crystal; space group; method; plasma frequency [eV]; rms Fermi velocity [×10⁵ m/s]; resistivity times mean free path [×10⁻¹⁶ Ω m²]; lowest plasma frequency [eV]; highest plasma frequency [eV]; resistivity times mean free path along best axis [×10⁻¹⁶ Ω m²]
NbNi6Sb; No. 25; r²SCAN; 3.37; 2.77; 12.8; 3.01; 3.82; 10.4
TaNb6Mo2; C2/m; r²SCAN; 6.12; 4.81; 7.00; 5.34; 7.22; 4.94
LaAg3Zn2; No. 63; r²SCAN; 3.53; 5.10; 22.5; 3.25; 3.89; 18.3
RhPtAu2Bi6; P21/c; r2SCAN+rVV10; 3.44; 4.80; 21.4; 3.21; 3.73; 18.8
Sr2PdAgAl4; No. 38; r²SCAN; 4.35; 6.26; 17.4; 3.71; 4.74; 15.6
Fe2CoAlC; No. 123; r²SCAN; 2.54; 2.12; 17.4; 2.15; 2.71; 15.5
Zr2Zn2Sn; Cmmm; r²SCAN; 3.08; 3.79; 22.6; 2.77; 3.56; 19.5
RhIrTe4; No. 10; r2SCAN+rVV10; 4.78; 6.26; 14.4; 3.83; 5.24; 12.2